When the (100) surface of PdPtHg2 (space group I4/mmm) is calculated with r2SCAN meta-GGA, the workfunction is 4.59 eV.
When CdZnW2N4 (cadmium zinc tungsten nitride) (space group P3m1, No. 156) is calculated with r2SCAN+rVV10, the heat of formation is -0.36 eV atom⁻¹.
When RaAu2SnS4 (radium gold tin sulfide) (space group I222, No. 23) is calculated with r2SCAN meta-GGA, the net spin moment is 0.00 Bohr magnetons per atom.
We ran r2SCAN+rVV10 on ordered CdSb0.25P0.75 (space group Pc, No. 7) and found that its theoretical density is 5.98 g/cm³ and its cohesive energy is 2.44 eV atom⁻¹.